[r²SCAN] La₂ScIn₂ (P4/mbm): net spin moment = 0.0 μB/atom
[r2SCAN+rVV10] RbGdBeSe3 (Cmcm): net spin moment = 0.0 μB/atom